Q: What does rVV10 give for SbVS₄ [P6̄m2, #187] (in the unit cell of SbNbS₄)?
A: The mean distance to the nearest neighbour is 2.579 Å and the mean distance from the V site to its 6 nearest neighbours is 2.478 Å.